1. bilayer of α-In2Se3-type Al2Se3 (fourfold side down) with its upper layer shifted 7/12 of the cell's long diagonal from AbBcA AcCbA stacking, sites lettered from the bottom, anions in capitals, AbBcA BaAcB is at 1/3: r2SCAN+rVV10 (remark: not checked against measurements; rough, as the gap is nearly or fully closed) energy above the AbBcA BaAcB stacking 9.35 meV per unit cell, d_int (distance between the layers' facing atomic planes) 3.419 angstrom, electrostatic potential of the top vacuum region relative to the bottom one -3815.0 mV